Computed values

formula & space group & case & functional & isomer shift against Ru metal (Ru) [mm/s] & quadrupole coupling (Ru) [mm/s] & field gradient Vzz (Ru) [×10²¹ V/m²] & field gradient's asymmetry (Ru) \\
\hline
Sc-Ru-Bi compound Sc$_6$RuBi$_2$ & P$\bar{6}$2m & Mössbauer hyperfine parameters of 99Ru & r²SCAN & 0.31 & 0.71 & 9.11 & 0.00 \\
CrGeO$_6$Ru & P4$_2$nm & Mössbauer hyperfine parameters of 99Ru & r²SCAN & -0.02 & 0.22 & 2.88 & 0.76 \\